Calculated properties

2H-LiNbSe2 (P63/mmc) by G0W0@r2SCAN -> electron complexity factor (G0W0) 5.8, G0W0 electron effective mass along the lightest direction 0.46 m₀, m_e* (G0W0, heaviest direction) 0.66 m₀, assured electron complexity factor (G0W0) 5.8, assured m*_DOS,e (G₀W₀) 1.87 m₀
TlBa2NbO6 (Fm-3m) by G0W0@r2SCAN -> electron complexity factor (G0W0) 2.9, G0W0 electron effective mass along the lightest direction 0.32 m₀, m_e* (G0W0, heaviest direction) 0.32 m₀, assured electron complexity factor (G0W0) 2.9, assured m*_DOS,e (G₀W₀) 0.66 m₀
tetragonal Ga2GeSe (I-42d) by G0W0@r2SCAN -> electron complexity factor (G0W0) 0.9, G0W0 electron effective mass along the lightest direction 0.07 m₀, m_e* (G0W0, heaviest direction) 0.07 m₀, assured electron complexity factor (G0W0) 0.9, assured m*_DOS,e (G₀W₀) 0.06 m₀
cubic ZrRuSe (F-43m) by G0W0@r2SCAN -> electron complexity factor (G0W0) 0.8, G0W0 electron effective mass along the lightest direction 0.18 m₀, m_e* (G0W0, heaviest direction) 0.18 m₀, assured electron complexity factor (G0W0) 0.8, assured m*_DOS,e (G₀W₀) 0.16 m₀